crystal & space group & method & result \\
\hline
orthorhombic Pb2La2O7 & No. 36 & DFT (r2SCAN) & magnetization M 0.00 μB/atom \\
K2BaSrSb2 & P-6m2 & r2SCAN+rVV10 & average volume per atom 36.5 Å^3/atom \\